DFT results

unsupported (0001) nanosheet of 6 cation layers taken from the wurtzite polymorph of GaN (P6_3mc), 2×2 cell, with 2 × (OH⁻ added on the positive face and H⁺ added on the negative face) per 35 Å² cell / r²SCAN+rVV10 (remark: not checked against measurements) / d_1,2 (cation layers numbered from the P+ surface) 2.693 Å / d_2,3 (cation layers numbered from the P+ surface) 2.573 Å / d_3,4 (cation layers numbered from the P+ surface) 2.578 Å / d_4,5 (cation layers numbered from the P+ surface) 2.577 Å / d_5,6 (cation layers numbered from the P+ surface) 2.582 Å
6-cation-layer free-standing (001) slab of α-PbO2-structured TiO2 (Pbcn), indexed on a 4.5 × 5.5 × 4.9 Å cell, 2×1 cell, with 3 H2O taken up on each face per 50 Å² cell / r²SCAN+rVV10 (remark: not checked against measurements) / vertical distance from cation layer 1 to cation layer 2, counted from the surface and averaged over the upper and lower faces 2.424 Å / vertical distance from cation layer 2 to cation layer 3, counted from the surface and averaged over the upper and lower faces 2.470 Å / vertical distance from cation layer 3 to cation layer 4, counted from the surface and averaged over the upper and lower faces 2.424 Å
free-standing (011)-oriented film of polar orthorhombic HfO2 (Pmn21, 5 cation layers thick), indexed on a 3.4 × 5.1 × 3.8 Å cell, with 2 × (O replaced by 2 F) on each face per 43 Å² cell, faces named by its polarization as cut / r²SCAN+rVV10 (remark: not checked against measurements; the film left that phase as it relaxed, and what it became depends on the search) / d_1,2 (cation layers numbered from the P+ surface) 3.089 Å / d_2,3 (cation layers numbered from the P+ surface) 3.125 Å / d_3,4 (cation layers numbered from the P+ surface) 3.125 Å / d_4,5 (cation layers numbered from the P+ surface) 3.089 Å
unsupported (011) nanosheet comprising 8 cationic layers of orthorhombic Pca21-Hf0.5Zr0.5O2, polar axis c, Hf and Zr in alternate planes, with 3 × (O added as a peroxide) on each face per 37 Å² cell / r²SCAN+rVV10 (remark: not checked against measurements) / d_1,2 (cation layers numbered from the P+ surface) 1.565 Å / d_2,3 (cation layers numbered from the P+ surface) 1.945 Å / d_3,4 (cation layers numbered from the P+ surface) 1.706 Å / d_4,5 (cation layers numbered from the P+ surface) 1.866 Å / d_5,6 (cation layers numbered from the P+ surface) 1.742 Å / d_6,7 (cation layers numbered from the P+ surface) 1.943 Å